Calculated properties

| formula | space group | system | experiment | theory | result |
|---|---|---|---|---|---|
| SnGe2Te3 | Cm, no. 8 | - | - | PBEsol | cell parameter a 14.14 Å; unit-cell parameter b 4.247 Å; c lattice constant 6.082 Å; density 6.466 g/cc; average distance from each atom to its closest neighbor 2.871 Å; lattice parameter β (conventional cell) 114.6 deg |
| NbHf3O8 | P-4m2, no. 115 | under biaxial strain of -2% in the (001) plane | - | PBE | cell parameter a 3.524 Å; c lattice constant 10.55 Å; density 9.586 g/cc; average distance from each atom to its closest neighbor 2.040 Å; shortest Hf–X distance (X in the first shell) 2.046 Å; maximum first-shell Hf–neighbour separation r_max 2.047 Å |
| Ge3Si3N8 | R-3m, no. 166 | - | - | PBE | cell parameter a 5.704 Å; c lattice constant 13.96 Å; density 5.244 g/cc; average distance from each atom to its closest neighbor 1.853 Å; shortest N–X distance (X in the first shell) 1.791 Å; maximum first-shell N–neighbour separation r_max 2.003 Å |
| TiNbS4 | P-6m2, no. 187 | - | - | r²SCAN+D3(BJ) | cell parameter a 3.332 Å; c lattice constant 12.09 Å; density 3.845 g/cc; average distance from each atom to its closest neighbor 2.453 Å; shortest Ti–X distance (X in the first shell) 2.434 Å; maximum first-shell Ti–neighbour separation r_max 2.434 Å |
| BaFCl | F-43m | at 2 GPa | BaFCl (phase not stated) at ambient pressure: density = 4.51 g/cm³ (291 K, tetragonal) | LDA | cell parameter a 6.652 Å; density 4.328 g/cc; average distance from each atom to its closest neighbor 2.880 Å; shortest Ba–X distance (X in the first shell) 2.880 Å; maximum first-shell Ba–neighbour separation r_max 2.880 Å; (V − V0)/V0 -3.848 % |
| Na5PF2 | P4/mmm | at 12 GPa | - | r²SCAN+D3(BJ) | cell parameter a 4.210 Å; c lattice constant 6.597 Å; density 2.612 g/cc; average distance from each atom to its closest neighbor 2.202 Å; shortest Na–X distance (X in the first shell) 2.113 Å; maximum first-shell Na–neighbour separation r_max 2.131 Å |
| wurtzite aluminum nitride | P6_3mc, no. 186 | under an applied pressure of 10 GPa | AlN (P63mc) at ambient pressure: density = 3.23 g/cm³ (298 K); AlN (wurtzite, P63mc) at ambient pressure: a = 3.112, c = 4.982 Å | PBEsol | cell parameter a 3.071 Å; c lattice constant 4.902 Å; density 3.399 g/cc; average distance from each atom to its closest neighbor 1.864 Å; shortest N–X distance (X in the first shell) 1.864 Å; maximum first-shell N–neighbour separation r_max 1.876 Å |
| Co2SmGe2 | I4/mmm, no. 139 | under biaxial strain of -0.8% in the (001) plane | unstrained Co2SmGe2 (CeAl2Ga2 type, I4/mmm): a = 4.016, c = 10.133 Å | PBEsol | cell parameter a 3.902 Å; c lattice constant 10.34 Å; density 8.720 g/cc; average distance from each atom to its closest neighbor 2.459 Å; shortest Co–X distance (X in the first shell) 2.304 Å; maximum first-shell Co–neighbour separation r_max 2.304 Å |
| 4H-SiC | P63mc | -2% uniaxial strain along [11-20] | unstrained SiC (4H, P63mc): a = 3.08 Å (may contain about 1 at% Al, X-ray diffraction), density = 3.22 g/cm³ (298 K, from lattice parameters) | PBEsol | cell parameter a 3.078 Å; c lattice constant 10.11 Å; density 3.250 g/cc; average distance from each atom to its closest neighbor 1.873 Å; shortest Si–X distance (X in the first shell) 1.872 Å; maximum first-shell Si–neighbour separation r_max 1.896 Å |
| Mg2Li2CO | R3m, no. 160 | under an applied pressure of 1.5 GPa | - | PBEsol | cell parameter a 3.649 Å; c lattice constant 17.31 Å; density 2.259 g/cc; average distance from each atom to its closest neighbor 2.138 Å; shortest C–X distance (X in the first shell) 2.043 Å; maximum first-shell C–neighbour separation r_max 2.189 Å |
| WNbS2Te2 | P3m1, no. 156 | - | - | PBE+D3(BJ) | cell parameter a 3.393 Å; c lattice constant 12.90 Å; density 7.697 g/cc; average distance from each atom to its closest neighbor 2.547 Å; shortest Nb–X distance (X in the first shell) 2.442 Å; maximum first-shell Nb–neighbour separation r_max 2.442 Å |
| Zn3GeO4 | R3m, no. 160 | under biaxial strain of +1.5% in the (0001) plane | - | r²SCAN+rVV10 | cell parameter a 3.340 Å; c lattice constant 30.51 Å; density 5.625 g/cc; average distance from each atom to its closest neighbor 1.973 Å; shortest Ge–X distance (X in the first shell) 1.955 Å; maximum first-shell Ge–neighbour separation r_max 1.986 Å |